Ti2AlC MAX phase, at 6 GPa by GGA-PBE (remark: without LO-TO splitting) => highest Γ-point phonon frequency 665 1/cm
Ge2SeTe (R-3m) by RPBE => theoretical E_gap 0.16 eV
TaVO5 (I4mm), at 4 GPa by GGA-PBEsol => theoretical minimum direct energy gap 0.171 eV
ordered CdTe0.25S0.75 (P-43m), +2.4% uniaxial strain along [111], other dimensions held by DFT-LDA => harmonic mean of the directional hole effective masses 0.161 m0, E_strained − E_unstrained 4.283 meV atom⁻¹, σ_uniaxial (tensile > 0) 2.144 GPa
PbSi3Ge4 (P3m1) by GGA-PBE => calculated density 4.955 g/cm^3, mean distance to the closest neighbouring atom 2.466 Å, a 4.069 Å, lattice parameter c 13.61 Å, average nearest-neighbor distance at the 4-coordinate Pb site 2.671 Å
ordered Si0.5Sn0.5 (P3m1), +3% biaxial strain in the (0001) plane, other dimensions held by MACE-MPA-0 (machine-learned potential) => E_strained − E_unstrained 18.18 meV atom⁻¹, average in-plane stress (σxx + σyy)/2 (tensile > 0) 3.279 GPa
Ni3Sb (Pm-3m) by CHGNet 0.3.0 (machine-learned potential) => Voigt–Reuss–Hill shear modulus 37.94 GPa, Young's modulus (Voigt–Reuss–Hill average) 106.9 GPa, C11 236.9 GPa, C12 175.2 GPa, C44 43.53 GPa, Voigt-Reuss-Hill Poisson ratio ν_VRH 0.409
Eu2Pt7In16 (Cmmm) by PBE+U => mean atomic volume 23.0 A^3/atom